DFT results

Q: What does DFT (PBEsol) give for C5Si3Ti2 [R3m]?
A: The elastic stiffness coefficient c13 is 104.8 GPa, the elastic stiffness coefficient c33 is 377.5 GPa, the elastic stiffness coefficient c44 is 34.71 GPa, the Poisson's ratio (Hill) is 0.326, the isotropic aggregate VP is 9.219 km/s and the vt (polycrystal) is 4.681 km/s.

Task: estimate the DFT-LDA result for HgMg2S2Se [P3m1].
Answer: elastic stiffness coefficient c13 38.95 GPa, elastic stiffness coefficient c33 79.66 GPa and elastic stiffness coefficient c44 14.06 GPa